the aqueous cleavage of the Si-H bond of Si(OH)-H on an edge of a ten-atom cage cut from silicon and capped with H, as on a (100) face (a cluster model of silicon) by water (helped by NH3), 3 further explicit waters, etchant at 1 mol/L, an alternative to the lowest path found, associative path
functional: ωB97M-V/SMD//B3LYP-D4
remark: this method missed its lab check
maximum Gibbs energy rise from the reactants or any minimum to a later transition state at 25 °C: 76.3 kJ mol⁻¹

Ge-O bond breaking by F⁻(aq) in GeO modeled as a Ge(OH)-OGeOH cluster, associative pathway, 3 additional explicit waters, etchant concentration 1 mol/L
functional: LC-ωPBE-D3(BJ)/SMD//B3LYP-D4
remark: this method missed its lab check; counts from a minimum that may not be reached
overall free-energy barrier ΔG‡ (25 °C, largest climb from the reactants or any earlier minimum, even an off-pathway one): 64.5 kJ mol⁻¹
log10 of the Eyring rate constant per bond (s⁻¹) at 25 °C and 1 M etchant: 1.5

the aqueous oxidation of the Si-Ge bond of SiH(GeH3)(OH)-GeH3 (a cluster model of SiGe) by H2O2 with F⁻, 3 further explicit waters, etchant at 1 mol/L, its parts already together, multistep oxidation
functional: PBE0-D3(BJ)/SMD//B3LYP-D4
remark: this method missed its lab check; ωB97M-V's barriers for Ge and SiGe are far above those from measured etch rates
maximum Gibbs energy rise from the reactants or any minimum to a later transition state at 25 °C: 59.1 kJ mol⁻¹
base-10 logarithm of the per-bond Eyring rate in s⁻¹ at 25 °C and a pre-associated etchant concentration of 1 mol L⁻¹: 2.4

cleavage of the Ge–Si bond by HF in water for the GeH2(SiH3)-SiH3 cluster model of SiGe, no extra explicit H2O, [etchant] = 1 M, direct route, no adduct
functional: PBE0-D3(BJ)/SMD//B3LYP-D4
remark: this method missed its lab check; ωB97M-V's barriers for Ge and SiGe are far above those from measured etch rates
maximum Gibbs energy rise from the reactants or any minimum to a later transition state at 25 °C: 197.4 kJ mol⁻¹
log10 of the Eyring rate constant per bond (s⁻¹) at 25 °C and 1 M etchant: -21.8

hydrolysis of the Ge–O bond in the GeO2 cluster model Ge(OH)3-OGe(OH)3 by H2O in aqueous solution, cluster-continuum, 1 added explicit waters, pure H2O, addition–elimination via an adduct
functional: LC-ωPBE-D3(BJ)/SMD//B3LYP-D4
remark: this method missed its lab check
maximum Gibbs energy rise from the reactants or any minimum to a later transition state at 25 °C: 73.5 kJ mol⁻¹
log10(k_Eyring/s⁻¹) per bond at 25 °C in pure water: -0.1

H3O⁺-mediated Si–O bond hydrolysis in Si(OSiH3)2F–OSiH3 (SiO2 cluster model) in aqueous solution, associative pathway, 3 additional explicit waters, etchant concentration 1 mol/L
functional: LC-ωPBE-D3(BJ)/SMD//B3LYP-D4
remark: this method missed its lab check; probably too high, as the hydronium must stay beside the bond
maximum Gibbs energy rise from the reactants or any minimum to a later transition state at 25 °C: 86.9 kJ mol⁻¹
log10 of the Eyring rate constant per bond (s⁻¹) at 25 °C and 1 M etchant: -2.4

cleavage of the Si–N bond by aqueous OH⁻ in the SiF3-NHCH3 cluster model of SiCN, associative pathway, 3 additional explicit waters, etchant concentration 1 mol/L
functional: LC-ωPBE-D3(BJ)/SMD//B3LYP-D4
remark: this method missed its lab check; ωB97M-V's Si-N barriers are far below those from measured etch rates
maximum Gibbs energy rise from the reactants or any minimum to a later transition state at 25 °C: 45.7 kJ mol⁻¹
log10 of the Eyring rate constant per bond (s⁻¹) at 25 °C and 1 M etchant: 4.8

Ge-Si bond oxidation by H2O2 + HF in water (SiGe, cluster model GeH(SiH3)2-SiH3), single-step oxidation, alternative to the lowest path found, 3 added explicit waters, 1 M preassembled etchant
functional: PBE0-D3(BJ)/SMD//B3LYP-D4
remark: this method missed its lab check; ωB97M-V's barriers for Ge and SiGe are far above those from measured etch rates
maximum Gibbs energy rise from the reactants or any minimum to a later transition state at 25 °C: 116.2 kJ mol⁻¹

oxidation of the Si–H bond in the silicon cluster model Si(SiH3)3–H by aqueous H2O2, 3 extra explicit H2O, [etchant] = 1 M, multistep oxidation, not the lowest path found
functional: LC-ωPBE-D3(BJ)/SMD//B3LYP-D4
remark: this method missed its lab check
maximum Gibbs energy rise from the reactants or any minimum to a later transition state at 25 °C: 173.3 kJ mol⁻¹

the aqueous cleavage of the Si-B bond of SiH2(OH)-BH3⁻ (a cluster model of boron-doped silicon) by water (helped by H3PO4), 3 further explicit waters, etchant at 1 mol/L, direct path with no adduct
functional: ωB97M-V/SMD//B3LYP-D4
remark: this method missed its lab check
maximum Gibbs energy rise from the reactants or any minimum to a later transition state at 25 °C: 79.8 kJ mol⁻¹
log10 of the Eyring rate constant per bond (s⁻¹) at 25 °C and 1 M etchant: -1.2
Eyring log(k2/M⁻¹ s⁻¹) per bond at 25 °C and infinite dilution: -1.2

the aqueous oxidation of the Si-B bond of SiF3-BH3⁻ (a cluster model of boron-doped silicon) by peracetic acid, 3 further explicit waters, etchant at 1 mol/L, multistep oxidation
functional: LC-ωPBE-D3(BJ)/SMD//B3LYP-D4
remark: this method missed its lab check
maximum Gibbs energy rise from the reactants or any minimum to a later transition state at 25 °C: 131.0 kJ mol⁻¹
log10 of the Eyring rate constant per bond (s⁻¹) at 25 °C and 1 M etchant: -10.2

aqueous-phase oxidation of SiH2F-SiH3 (a model cluster for silicon) by ClO⁻ at the Si-Si bond, reactants plus 3 explicit H2O, etchant conc. 1 M, multistep oxidative route
functional: DLPNO-CCSD(T)/CBS//B3LYP-D4 plus ωB97M-V/SMD solvation
remark: this method missed its lab check; rough, as its top isn't a saddle; only the oxidant's O transfer was searched, and its Cl transfer may be much faster
maximum Gibbs energy rise from the reactants or any minimum to a later transition state at 25 °C: 44.6 kJ mol⁻¹
log10 of the Eyring rate constant per bond (s⁻¹) at 25 °C and 1 M etchant: 5.0

the aqueous oxidation of the Si-Si bond of SiH(OSiH3)2-SiH3 (a cluster model of silicon's native oxide) by H2O2 with HF, 3 further explicit waters, etchant at 1 mol/L, its parts already together, one-step oxidation
functional: ωB97M-V/SMD//B3LYP-D4
remark: this method missed its lab check
maximum Gibbs energy rise from the reactants or any minimum to a later transition state at 25 °C: 108.5 kJ mol⁻¹
base-10 logarithm of the per-bond Eyring rate in s⁻¹ at 25 °C and a pre-associated etchant concentration of 1 mol L⁻¹: -6.2

OH⁻-driven cleavage of the Ge-O linkage of GeH3-OH in water, associative pathway, 3 additional explicit waters, etchant concentration 1 mol/L
functional: r2SCAN-D4/SMD//B3LYP-D4
remark: this method missed its lab check
maximum Gibbs energy rise from the reactants or any minimum to a later transition state at 25 °C: 32.6 kJ mol⁻¹
log10 of the Eyring rate constant per bond (s⁻¹) at 25 °C and 1 M etchant: 7.1

cleavage of the Si–O bond by H3PO4 in water for the Si(OSiH3)2(OCH3)-OSiH3 cluster model of SiO2, 3 additional H2O treated explicitly, etchant at 1 mol dm⁻³, associative route as a second alternative to the lowest found
functional: ωB97M-V/C-PCM//B3LYP-D4
remark: this method missed its lab check
maximum Gibbs energy rise from the reactants or any minimum to a later transition state at 25 °C: 80.7 kJ mol⁻¹

reaction of the HF2⁻ ion with SiH(GeH3)(OH)-H (a cluster model of SiGe) in water that breaks the Si-H bond, associative pathway, 3 additional explicit waters, etchant concentration 1 mol/L
functional: LC-ωPBE-D3(BJ)/SMD//B3LYP-D4
remark: this method missed its lab check
maximum Gibbs energy rise from the reactants or any minimum to a later transition state at 25 °C: 63.0 kJ mol⁻¹
log10 of the Eyring rate constant per bond (s⁻¹) at 25 °C and 1 M etchant: 1.8

NH3-promoted Si–N hydrolysis of the silicon nitride model cluster Si(NH2)(OH)2-NHSiH3 in water, associative pathway, 3 additional explicit waters, etchant concentration 1 mol/L
functional: ωB97M-V/C-PCM//B3LYP-D4
remark: this method missed its lab check; ωB97M-V's Si-N barriers are far below those from measured etch rates
maximum Gibbs energy rise from the reactants or any minimum to a later transition state at 25 °C: 60.4 kJ mol⁻¹
log10 of the Eyring rate constant per bond (s⁻¹) at 25 °C and 1 M etchant: 2.2

NH2O⁻ etching step breaking the Si-H bond of SiH-H on an edge of a ten-atom silicon cage cluster (H-capped, (100)-face-like), aqueous, associative pathway, 3 additional explicit waters, etchant concentration 1 mol/L
functional: LC-ωPBE-D3(BJ)/SMD//B3LYP-D4
remark: this method missed its lab check
maximum Gibbs energy rise from the reactants or any minimum to a later transition state at 25 °C: 67.7 kJ mol⁻¹
log10 of the Eyring rate constant per bond (s⁻¹) at 25 °C and 1 M etchant: 0.9

aqueous cleavage of the Ge-Si bond of Ge(OH)2-Si on an edge of a ten-atom cage cut from silicon and capped with H, as on a (100) face, with Si elsewhere (a cluster model of SiGe) by water, neat H₂O, direct path not via an adduct, 3 added explicit H₂O
functional: ωB97M-V/C-PCM//B3LYP-D4
remark: this method missed its lab check; rough, as its top isn't a saddle; ωB97M-V's barriers for Ge and SiGe are far above those from measured etch rates
maximum Gibbs energy rise from the reactants or any minimum to a later transition state at 25 °C: 137.5 kJ mol⁻¹
log10(k_Eyring/s⁻¹) per bond at 25 °C in pure water: -11.3

the aqueous cleavage of the Hf-O bond of Hf(OH)3-OZr(OH)3 (a cluster model of doped or mixed HfO2) by acid hydrolysis with H3O⁺, 3 further explicit waters, etchant at 1 mol/L, hydrolysis
functional: ωB97M-V/SMD//B3LYP-D4
remark: this method missed its lab check; a lower path may exist; the metal has fewer neighbors than in many solids, so may react far more easily than its film; the metal may hold too few waters; ωB97M-V's barriers on metals are below measured ones; forms with a further bridge, which can be much lower, were left out
maximum Gibbs energy rise from the reactants or any minimum to a later transition state at 25 °C: 67.8 kJ mol⁻¹
log10 of the Eyring rate constant per bond (s⁻¹) at 25 °C and 1 M etchant: 0.9

aqueous H2O2/HCl oxidation of the corner Si(OH)-Si bond on an H-terminated Si10 cage representing Si(111), single-step oxidation, alternative to the lowest path found, 3 added explicit waters, 1 M preassembled etchant
functional: ωB97M-V/C-PCM//B3LYP-D4
remark: this method missed its lab check; probably too high, as this functional overestimates saddles with a long O-O bond
maximum Gibbs energy rise from the reactants or any minimum to a later transition state at 25 °C: 134.6 kJ mol⁻¹

cleavage of the Hf–O bond by H2O2 (O–O bond retained) in water for the Hf(OH)F2-OHf(OH)3 cluster model of HfO2, 3 additional explicit water molecules, 1 M etchant, alternative to the lowest pathway found, incoming group binds to the metal first
functional: ωB97M-V/C-PCM//B3LYP-D4
remark: this method missed its lab check; the metal has fewer neighbors than in many solids, so may react far more easily than its film; the metal may hold too few waters; ωB97M-V's barriers on metals are below measured ones; forms with a further bridge, which can be much lower, were left out
maximum Gibbs energy rise from the reactants or any minimum to a later transition state at 25 °C: 91.3 kJ mol⁻¹

the aqueous cleavage of the Si-N bond of Si(NH2)3-NHSi(CH3)3 (a cluster model of SiCN) by water (helped by H3PO4), 3 further explicit waters, etchant at 1 mol/L, an alternative to the lowest path found, associative path
functional: PBE0-D3(BJ)/SMD//B3LYP-D4
remark: this method missed its lab check; rough, as a constrained structure stands in for a saddle; ωB97M-V's Si-N barriers are far below those from measured etch rates
maximum Gibbs energy rise from the reactants or any minimum to a later transition state at 25 °C: 42.6 kJ mol⁻¹

borosilicate glass B-O scission by HF (aqueous, cluster model B(OH)2-OSi(OH)3), no added explicit waters, c(etchant) = 1 mol dm⁻³, via an associative pathway
functional: ωB97M-V/C-PCM//B3LYP-D4
remark: this method missed its lab check
maximum Gibbs energy rise from the reactants or any minimum to a later transition state at 25 °C: 105.3 kJ mol⁻¹
log10 of the Eyring rate constant per bond (s⁻¹) at 25 °C and 1 M etchant: -5.7